| crystal | system | theory | remark | relative energy of the transition state (zero: separated neutral dangling bond and H2O gas molecule) [eV] |
|---|---|---|---|---|
| a Si dangling bond (backed by two Si and one O) near the interface of HfSiO4 on Si(001) | 0.7 Å into the Si from interface 1, the upper (001) face of Si against HfSiO4, total charge 0, reaction: Si• + H2O → Si-OH + H | r2SCAN+rVV10 | one path at one site in one model; the released atom ends up bonded, not free; more than one step, with one saddle converged; not checked against measurements | 0.01 |